Simulation summary

Within DFT-r2SCAN, ordered W0.5Mo0.5O3 (space group R3, no. 146) is found to have a bulk modulus of 36 GPa. Within r²SCAN+rVV10, NaLi11P4 (space group P3m1) is found to have a bulk modulus of 40 GPa. Within DFT-r2SCAN, SiO2 (space group C2/c, no. 15) is found to have a bulk modulus of 143 GPa. When SiO2 (phase not stated) is measured, the bulk modulus is 37.8 GPa (298 K, crystalline, molar volume 22.69 cm3). FeNi2B3 (space group Cmcm) was studied in DFT-r2SCAN, where its bulk modulus equals 264 GPa. Within r²SCAN+rVV10, Nb2Fe2SnTe (space group P-4m2, no. 115) is found to have a bulk modulus of 179 GPa. Mg5SiSb (space group P4/mmm, no. 123) was studied in DFT-r2SCAN, where its bulk modulus equals 47 GPa. LiUCo2B8 (space group Pmc21, no. 26) was studied in DFT-r2SCAN, where its bulk modulus equals 205 GPa. PbCuGe2O6 (space group Pbca, no. 61) was studied in r²SCAN+U, where its bulk modulus equals 97 GPa. Within r²SCAN+U, MnPdPt2O6 (space group Cccm, no. 66) is found to have a bulk modulus of 191 GPa. Within r²SCAN+U, Cu3TiTa3O11 (space group C2/c, no. 15) is found to have a bulk modulus of 221 GPa. Within DFT-r2SCAN, MgNbO3 (space group R3c, no. 161) is found to have a bulk modulus of 185 GPa. Within r²SCAN+rVV10, HfSn2S4 (space group Pnma, no. 62) is found to have a bulk modulus of 37 GPa. Within DFT-r2SCAN, Cu3Al4Si4 (space group Ibam) is found to have a bulk modulus of 106 GPa. Within DFT-r2SCAN, MgGaSiN3 (space group Cc, no. 9) is found to have a bulk modulus of 191 GPa. B2 ScCu was studied in DFT-r2SCAN, where its bulk modulus equals 96 GPa. AgPb2Ni2V3O12 (space group I41/acd) was studied in r²SCAN+U, where its bulk modulus equals 112 GPa.